DFT results

Q: What does r²SCAN ΔSCF on r²SCAN+rVV10 geometries give for a surface Ni atom (bonded to H and 5 Si, and to Ge of the adsorbate; 0.2 Å above the adsorbate-free surface's top heavy atom) beside reacted GeH4 (split into GeH3 (on Ni and Si) and H (on Si)) on clean NiSi(010) surface (indexed in Pnma with b as the shortest axis) (adsorbed at an areal density of 0.89/nm²) (remark: its lab check passed, but had no case like this; the thin slab distorts; the surface is metastable, as it has a lower form; other products may be lower)?
A: The nickel 2p3/2 core-electron binding energy shift (ΔCEBE) from the same level in the substrate is -0.62 eV, the ΔBE_initial(Ni 2p3/2) vs. substrate peak is -0.39 eV and the core-hole screening contribution to the Ni 2p3/2 BE shift relative to the substrate signal is -0.23 eV.